Simulation summary

compound  space group  method  cell volume per atom [Å^3/atom]
NiPt3  P4/mmm  DFT-r2SCAN  14.2